Simulation summary

At the r2SCAN meta-GGA level, W3Mn20C6 (R-3m) shows a bulk modulus B_0 of 144 GPa.
According to r2SCAN meta-GGA, interstitial H in TmMgGa (P-62m) (remark: 4f moments left out) has a binding energy E_b of one inserted H atom of -0.06 eV, a relaxation volume of one H interstitial of 1.6 Å3 and a change in the cell's net magnetic moment due to a single hydrogen interstitial of 0.00 Bohr magnetons.